With BEEF-vdW against the same mixture, we obtain for Au3Te4V (No. 215) (compare: mixture) an E(compound) − E(competing-phase mixture) in BEEF-vdW of 28 meV/atom.